First-principles data

amorphous multicomponent oxide with In, Ga and Zn cations in a mole ratio of 1:1:2, Ga atom (bonded to 5 O; 3.73 Å from the defect) at interstitial H (charge +1; as a hydroxyl; nearest metals Zn at 2.2 Å, Zn at 2.5 Å, Zn at 2.5 Å, In at 2.7 Å and Zn at 3.1 Å)
functional: r2SCAN
remark: such values missed their lab check; a learned potential made the glass; the sign means little, as η is near 1
⁷¹Ga quadrupole coupling constant (C_Q): -18.6 MHz
EFG asymmetry parameter η: 0.94

α-quartz SiO₂ (P3₂21), Hf–H complex (Hf_Si–Hᵢ), μ_tot(q = 0) = 1 μB, μ_tot(q = -1) = 0 μB, q = -1 in a metastable atomic configuration
functional: DD-r2SCAN
remark: one charge is never the lowest (negative U)
(0/1−) level relative to the valence band maximum: 6.16 eV
(0/1−) level's depth below the conduction band minimum: 4.43 eV